DFT results

crystal & system & theory & remark & mean nearest-neighbor cation–anion distance in cation layer 7 from the face with higher E_vac [Å] & mean nearest-neighbor cation–anion distance in cation layer 8 from the face with higher E_vac [Å] \\
\hline
isolated slab with 8 metal-atom layers built from bulk P21/c Hf0.5Zr0.5O2 in the (110) orientation & alternating Hf and Zr planes, 1 O per surface per 38 Å² cell replaced by 2 Cl each & r²SCAN+rVV10 & not checked against measurements & 2.157 & 2.161 \\